Simulation summary

Calculations on NH₃ adsorbate on the clean (111) surface of silver (associative (non-dissociative) adsorption at 0.87 nm⁻²) with vdW-DF2 yield a shortest N-Ag bond length between adsorbate and surface of 2.53 Å.